Computed values

Fe4Co5 (I4/mmm) | PET-OMat-S (machine-learned potential) | bulk modulus 174 GPa
tetragonal HfSnZr (100) surface (P4/nmm), 6.1-Å-thick slab | N12 | surface energy 2.02 J/m²
monoclinic ordered Ga0.2Al0.8As0.8Sb0.2 (C2) | PET-OMAD-S (machine-learned potential) | volume 24.0 Å³ per atom
CsKPt2O4 (Amm2), (010) surface, 12.7 Å film | r2SCAN | mean distance to the nearest neighbour 2.173 Å | distance between the film's outermost nuclei 10.37 Å | shortest distance between two atoms 1.951 Å